Computed values

an adlayer of acac on Al/Ru-terminated RuAl(110), 1.77 nm² cell, acac: acetylacetonate by optB88-vdW//rev-vdW-DF2 (remark: not checked against measurements) => average formation energy per adsorbate at a coverage of 0.6 nm⁻², relative to gas-phase CH4, H2O and H2 3.26 eV, average formation energy per adsorbate at a coverage of 1.1 nm⁻², relative to gas-phase CH4, H2O and H2 3.18 eV, average formation energy per adsorbate at a coverage of 1.7 nm⁻², relative to gas-phase CH4, H2O and H2 3.28 eV, average formation energy per adsorbate at a coverage of 2.3 nm⁻², relative to gas-phase CH4, H2O and H2 3.35 eV, average formation energy per adsorbate at a coverage of 2.8 nm⁻², relative to gas-phase CH4, H2O and H2 3.43 eV, average formation energy per adsorbate at a coverage of 3.4 nm⁻², relative to gas-phase CH4, H2O and H2 3.80 eV
adsorbed SiF on the Si/Ti-terminated (0001) surface of Ti5Si3, surface cell area 1.44 nm² by optB88-vdW//rev-vdW-DF2 (remark: not checked against measurements) => average formation energy per adsorbate at a coverage of 9.7 nm⁻², relative to gas-phase HF, SiH4 and H2 -1.49 eV, average formation energy per adsorbate at a coverage of 12.5 nm⁻², relative to gas-phase HF, SiH4 and H2 -1.37 eV, average formation energy per adsorbate at a coverage of 13.2 nm⁻², relative to gas-phase HF, SiH4 and H2 -1.34 eV, average formation energy per adsorbate at a coverage of 14.6 nm⁻², relative to gas-phase HF, SiH4 and H2 -1.22 eV
overlayer of F adatoms on the Al/Cu-terminated θ-phase CuAl2(101) surface, surface cell area 1.41 nm² by optB88-vdW//rev-vdW-DF2 (remark: not checked against measurements; lies above a mixture of thinner and denser layers in rev-vdW-DF2) => integral formation energy per adsorbate at 4.3 nm⁻², referred to gaseous F2 -4.28 eV
an adlayer of Cp on Al-terminated D023-ZrAl3(110), 1.47 nm² cell by optB88-vdW//rev-vdW-DF2 (remark: not checked against measurements) => adsorbate formation energy averaged over the layer, 0.7 nm⁻², with chemical potentials set by CH4(g) and H2(g) 4.82 eV, adsorbate formation energy averaged over the layer, 1.4 nm⁻², with chemical potentials set by CH4(g) and H2(g) 4.82 eV, adsorbate formation energy averaged over the layer, 2.0 nm⁻², with chemical potentials set by CH4(g) and H2(g) 4.83 eV, adsorbate formation energy averaged over the layer, 2.7 nm⁻², with chemical potentials set by CH4(g) and H2(g) 4.91 eV, adsorbate formation energy averaged over the layer, 3.4 nm⁻², with chemical potentials set by CH4(g) and H2(g) 5.09 eV, adsorbate formation energy averaged over the layer, 4.1 nm⁻², with chemical potentials set by CH4(g) and H2(g) 5.20 eV
CN adlayer on the Al/Cu-terminated (001) surface of η2-CuAl (axis setting b < c < a), surface cell area 1.23 nm² by RPBE//rev-vdW-DF2 (remark: not checked against measurements; lies above a mixture of thinner and denser layers in rev-vdW-DF2) => average formation energy per adsorbate at a coverage of 4.9 nm⁻², relative to gas-phase CH4, NH3 and H2 2.64 eV
an adlayer of OH on Ir(100), 1.19 nm² cell by RPBE//rev-vdW-DF2 (remark: at best metastable in rev-vdW-DF2) => adsorbate formation energy averaged over the layer, 15.1 nm⁻², with chemical potentials set by H2O(g) and H2(g) 0.59 eV
an adlayer of Me-amd on Al-terminated NiAl(100), 1.49 nm² cell, Me-amd: N,N'-dimethylacetamidinate by rev-vdW-DF2 (remark: not checked against measurements) => average formation energy per adsorbate at a coverage of 0.7 nm⁻², relative to gas-phase CH4, NH3 and H2 1.58 eV, average formation energy per adsorbate at a coverage of 1.3 nm⁻², relative to gas-phase CH4, NH3 and H2 1.63 eV, average formation energy per adsorbate at a coverage of 2.0 nm⁻², relative to gas-phase CH4, NH3 and H2 1.70 eV, average formation energy per adsorbate at a coverage of 2.7 nm⁻², relative to gas-phase CH4, NH3 and H2 1.74 eV, average formation energy per adsorbate at a coverage of 3.3 nm⁻², relative to gas-phase CH4, NH3 and H2 2.01 eV, average formation energy per adsorbate at a coverage of 4.0 nm⁻², relative to gas-phase CH4, NH3 and H2 2.51 eV
adlayer of CoCp on Co/Si-terminated CoSi2(110), surface cell area 1.62 nm² by RPBE//rev-vdW-DF2 (remark: not checked against measurements) => adsorbate formation energy averaged over the layer, 4.3 nm⁻², with chemical potentials set by Co(s), CH4(g) and H2(g) 6.94 eV
CH3CH(CH2)CH3 adlayer on the Al-terminated Ni2Al3 (10-11) facet, surface cell area 1.21 nm² by RPBE//rev-vdW-DF2 (remark: not checked against measurements) => adsorbate formation energy averaged over the layer, 0.8 nm⁻², with chemical potentials set by CH4(g) and H2(g) 2.69 eV, adsorbate formation energy averaged over the layer, 1.7 nm⁻², with chemical potentials set by CH4(g) and H2(g) 2.72 eV, adsorbate formation energy averaged over the layer, 2.5 nm⁻², with chemical potentials set by CH4(g) and H2(g) 2.79 eV, adsorbate formation energy averaged over the layer, 3.3 nm⁻², with chemical potentials set by CH4(g) and H2(g) 2.86 eV, adsorbate formation energy averaged over the layer, 4.1 nm⁻², with chemical potentials set by CH4(g) and H2(g) 3.08 eV, adsorbate formation energy averaged over the layer, 5.0 nm⁻², with chemical potentials set by CH4(g) and H2(g) 3.56 eV
adlayer of HfCp on Hf/N-terminated HfN(100), surface cell area 1.54 nm² by optB88-vdW//rev-vdW-DF2 (remark: not checked against measurements) => adsorbate formation energy averaged over the layer, 0.6 nm⁻², with chemical potentials set by Hf(s), CH4(g) and H2(g) 5.04 eV, adsorbate formation energy averaged over the layer, 2.6 nm⁻², with chemical potentials set by Hf(s), CH4(g) and H2(g) 3.81 eV, adsorbate formation energy averaged over the layer, 3.9 nm⁻², with chemical potentials set by Hf(s), CH4(g) and H2(g) 4.07 eV, adsorbate formation energy averaged over the layer, 4.5 nm⁻², with chemical potentials set by Hf(s), CH4(g) and H2(g) 4.29 eV, adsorbate formation energy averaged over the layer, 5.2 nm⁻², with chemical potentials set by Hf(s), CH4(g) and H2(g) 4.63 eV
an adlayer of Cp on Si/Ti-terminated C54-TiSi2(131) (axes a < b < c), 1.84 nm² cell by r2SCAN+rVV10//rev-vdW-DF2 (remark: not checked against measurements) => adsorbate formation energy averaged over the layer, 0.5 nm⁻², with chemical potentials set by CH4(g) and H2(g) 4.55 eV, adsorbate formation energy averaged over the layer, 1.1 nm⁻², with chemical potentials set by CH4(g) and H2(g) 4.55 eV, adsorbate formation energy averaged over the layer, 1.6 nm⁻², with chemical potentials set by CH4(g) and H2(g) 4.61 eV, adsorbate formation energy averaged over the layer, 2.2 nm⁻², with chemical potentials set by CH4(g) and H2(g) 4.77 eV, adsorbate formation energy averaged over the layer, 2.7 nm⁻², with chemical potentials set by CH4(g) and H2(g) 5.06 eV, adsorbate formation energy averaged over the layer, 3.3 nm⁻², with chemical potentials set by CH4(g) and H2(g) 5.30 eV